* Hg3AsSe4I (P63mc): HSE06+D3 volume 27.4 Å³ per atom
* FeGeS (No. 14): r²SCAN static dielectric constant 33.8
* MgHfF₆ (No. 148): r²SCAN ρ 4.37 g cm⁻³, formation energy with respect to competing phases -10 meV atom⁻¹, atomization energy per atom 5.66 eV/atom
* Ag2CdZn (P4/mmm): r²SCAN volume 17.1 Å³ per atom
* KGe₃NbO₉ (No. 188): r²SCAN volume 15.5 Å³ per atom
* BeAsP (No. 4): HSE06 optical permittivity ε_opt 8.14, frequency of the lowest-lying optic mode at the zone centre 145 cm⁻¹, wavenumber of the highest vibrational mode at the Brillouin zone center with TO–LO splitting 641 cm⁻¹
* Na₅As₂H (No. 99): r²SCAN optical dielectric constant calculated with r2SCAN 6.12
* NaBiNb₂S₄ (No. 166): r²SCAN+rVV10, from the optical spectrum ω_p,intra 3.86 eV
* AcAgPb (P63mc): r²SCAN ρ 9.97 g cm⁻³, formation energy with respect to competing phases -74 meV atom⁻¹, atomization energy per atom 3.66 eV/atom, density of states at the Fermi level 0.10 per eV per atom
* Na₂Ca₅I₁₂ (No. 12): r²SCAN largest eigenvalue of κ_lat (r2SCAN, phonon BTE, T = 300 K) 1.38 W/mK, phonon MFP at 50% of cumulative κ_L at room temperature from the Boltzmann transport equation with r2SCAN 13.2 nm, direction-averaged phonon thermal conductivity of the isotopically pure crystal at room temperature from the Boltzmann transport equation with r2SCAN 0.86 W/mK, 4-phonon to total scattering rate ratio for heat-carrying modes (phonon BTE, r2SCAN, 300 K) 20 %
* ScZrHg (No. 107): GGA-PBE net magnetic moment μ 0.00 μB/atom
* LiNbF₆ (No. 148): r²SCAN volume 13.3 Å³ per atom
* K₂Si₂O₅ (No. 9): at 0 K, r²SCAN maximum clamped Pockels coefficient r^S 0.66 pm/V, n³r^S/ε in the optimum orientation (ε ∥ applied field) 0.34 pm/V, largest product of refractive index cubed and clamped Pockels coefficient 2.4 pm/V
* MgGeO₂F₂ (No. 65): r²SCAN formation energy per atom -2.70 eV/atom
* KGaSbH (No. 156): r²SCAN calculated electronic band gap 1.20 eV
* Y4CI5 (C2/m): r²SCAN+rVV10 volume 30.4 Å³ per atom
* CsLiPb2 (R-3m): r²SCAN net magnetic moment μ 0.00 μB/atom
* TaTc (No. 221): r²SCAN net magnetic moment μ 0.00 μB/atom
* CsAuO (I4/mmm): r²SCAN+rVV10 K_0 30 GPa
* KCrSnS₄ (No. 6): HSE06 calculated electronic band gap 2.01 eV
* TaSi (P213): GGA-PBEsol lowest principal resistivity ρ_min at room temperature (phonon scattering only) 19.94 uOhm cm, ρ_max/ρ_min over crystal directions 1.00, electrical resistivity of a square nanowire 8 nm wide at room temperature 42.1 uOhm cm
* BaBi (No. 194): GGA-PBE volume 45.9 Å³ per atom
* Au₂CdIn₂ (No. 194): r²SCAN ρ 10.57 g cm⁻³, formation energy with respect to competing phases 27 meV atom⁻¹, atomization energy per atom 2.79 eV/atom, density of states at the Fermi level 0.37 per eV per atom
* LiPt2B2 (I4/mmm): GGA-PBEsol formation energy per atom -0.37 eV/atom
* LiLa2CuO4 (P4/mmm): r²SCAN calculated electronic band gap 1.46 eV
* Y₂Ti₃MoO₁₂ (No. 2): r²SCAN optical permittivity ε_opt 5.11, lowest optical phonon frequency 74 cm⁻¹, wavenumber of the highest vibrational mode at the Brillouin zone center with TO–LO splitting 905 cm⁻¹
* Rb₂TiF₆ (No. 164): r²SCAN (remark: without LO-TO splitting) ω_max(Γ) 596 cm⁻¹
* CaAu₂O₄ (No. 88): HSE06 net magnetic moment μ 0.00 μB/atom
* ZnAl₂SiP₄ (No. 7): r²SCAN+rVV10 volume 19.6 Å³ per atom
* ZrZnGaAl (No. 47): phonons alone in r²SCAN, at 300 K electron mean free path λ at room temperature (r2SCAN) 21.8 nm
* LaCuSb₂ (No. 129): GGA-PBEsol volume 24.0 Å³ per atom
* Th₃As₄ (No. 220), temperature: 600, bands: hse06, carriers: holes, doping: 19: AMSET without the carriers' screening of phonons (r²SCAN's bands fitted to HSE06's, with spin-orbit coupling) AMSET hole drift mobility at T = 600 K 45 cm2/V·s, hole drift mobility along the second-best axis at T = 600 K from AMSET 45 cm2/V·s, Fröhlich scattering fraction for holes in the impurity-free crystal at 600 K 94 %, hole POP scattering rate at 600 K (undoped crystal) 60.1 per ps, AMSET carrier mobility at a p-type doping level of 10¹⁹ cm⁻³ and T = 600 K 41 cm2/V·s, AMSET electrical conductivity at 600 K for a hole concentration of 10¹⁹ cm⁻³ 67 S/cm